Calculated properties

alpha-GeTe, +2.4% strain along the [0001] axis, no transverse cell relaxation by PET-MAD-S 1.6 (machine-learned potential) => lowest optical-branch frequency at the BZ center (negative for an imaginary mode) 117.0 cm-1
tetragonal CdZnHg2Te4 (cadmium zinc mercury telluride) in P-42m, #111, +3% strain along the [001] axis, no transverse cell relaxation by PBEsol => lowest optical-branch frequency at the BZ center (negative for an imaginary mode) 21.24 cm-1
rhombohedral intermetallic Ta2Zr3Al in R32, #155 by PET-OMat-S (machine-learned potential) => lowest optical-branch frequency at the BZ center (negative for an imaginary mode) 39.29 cm-1
monoclinic W2MoSi6 (tungsten molybdenum silicide) in C2/m, #12, ε_biax = -1% in the (010) plane by PBEsol => lowest optical-branch frequency at the BZ center (negative for an imaginary mode) 131.7 cm-1
NbWMoSi6 in I4mm by PET-OMat-S (machine-learned potential) => lowest optical-branch frequency at the BZ center (negative for an imaginary mode) 117.6 cm-1
NbSi4C5 in R3m by PET-OMat-S (machine-learned potential) => lowest optical-branch frequency at the BZ center (negative for an imaginary mode) 79.46 cm-1
rhombohedral AgCoO2 (silver cobalt oxide) in R-3m, #166, +3% shear, axes [0001] and [11-20] by PBEsol => lowest optical-branch frequency at the BZ center (negative for an imaginary mode) 89.23 cm-1
tetragonal SnGeSeTe in P4mm, #99 by PBEsol => lowest optical-branch frequency at the BZ center (negative for an imaginary mode) 35.58 cm-1
orthorhombic KLaHf2O6 (potassium lanthanum hafnium oxide) in Amm2, #38 by PBEsol (remark: doubtful) => lowest optical-branch frequency at the BZ center (negative for an imaginary mode) -25.27 cm-1
SnSe2 (tin selenide), freestanding sheet, biaxial strain ε_∥ = +1.5% by PBE => lowest optical-branch frequency at the BZ center (negative for an imaginary mode) 104.6 cm-1
cubic intermetallic TiMoRe2 in Fm-3m, #225, ε_biax = -1% in the (110) plane by PET-OMat-S (machine-learned potential) => lowest optical-branch frequency at the BZ center (negative for an imaginary mode) 170.1 cm-1
orthorhombic Sc3AlN4 (scandium aluminum nitride) in Cmmm, #65, under uniaxial strain of +2% in the [001] direction by r2SCAN => lowest optical-branch frequency at the BZ center (negative for an imaginary mode) 162.2 cm-1
hcp Pd in P63/mmc, #194, ε_biax = +2% in the (10-10) plane by PBEsol => lowest optical-branch frequency at the BZ center (negative for an imaginary mode) 50.16 cm-1
CuAu-ordered InAlAs2 in P-4m2, #115, +1.6% strain along the [110] axis, no transverse cell relaxation by PET-OMAD-S (machine-learned potential) => lowest optical-branch frequency at the BZ center (negative for an imaginary mode) 64.12 cm-1
wurtzite BN, ε_biax = +1.5% in the (0001) plane by GFN1-xTB (tight binding) => lowest optical-branch frequency at the BZ center (negative for an imaginary mode) 452.6 cm-1
monoclinic intermetallic AgIn in C2/m, #12 by PBEsol => lowest optical-branch frequency at the BZ center (negative for an imaginary mode) 65.49 cm-1
orthorhombic intermetallic AuAg2Pd2 in Aea2, #41 by PET-OMAD-S (machine-learned potential) => lowest optical-branch frequency at the BZ center (negative for an imaginary mode) -45.41 cm-1
orthorhombic Pb2SnTiO6 (lead tin titanium oxide) in Pmm2, #25 by PBE => lowest optical-branch frequency at the BZ center (negative for an imaginary mode) 46.83 cm-1
In2GeSiO7 in Cm by PBEsol => lowest optical-branch frequency at the BZ center (negative for an imaginary mode) 103.9 cm-1
trigonal GaAlP2 (gallium aluminum phosphide) in P3m1, #156, under uniaxial strain of -0.8% in the [0001] direction by PBE => lowest optical-branch frequency at the BZ center (negative for an imaginary mode) 89.71 cm-1
trigonal InGa4AlN6 (indium gallium aluminum nitride) in P3m1, #156 by PET-OMAD-S (machine-learned potential) => lowest optical-branch frequency at the BZ center (negative for an imaginary mode) 61.26 cm-1
cubic SrH2 (strontium hydride) in Fm-3m, #225 by PBEsol => lowest optical-branch frequency at the BZ center (negative for an imaginary mode) 627.3 cm-1
Mg4ZrGeO8 in C2/m by SevenNet-l3i5 (machine-learned potential) => lowest optical-branch frequency at the BZ center (negative for an imaginary mode) 97.74 cm-1
monoclinic Ni7IrGe2Si6 in Pm, #6 by MACE-MPA-0 (machine-learned potential) => lowest optical-branch frequency at the BZ center (negative for an imaginary mode) 81.18 cm-1